DFT results

## polar orthorhombic ZrO2 (space group 29) with cation-site Ga at 6.25% and compensating O vacancies on 1.56% of the O sublattice, (111) film biaxially strained by +1%, one Zr30Ga2O63 SQS, P reversal in 32 f.u., lowest path found, path unconstrained
HSE06 on r²SCAN+rVV10 geometries results
calculated band-gap energy (at the transition state): 5.02 eV

## polar orthorhombic (Pca21) Hf0.5Zr0.5O2 with N on 3.12% of the anion sites and compensating vacancies on 1.56% of the O sites, (111) film at +2% biaxial strain, one quasi-random Hf16Zr16O61N2 cell
HSE06 on r²SCAN+rVV10 geometries results
remark: not checked against measurements
calculated band-gap energy (counting any defect levels): 4.64 eV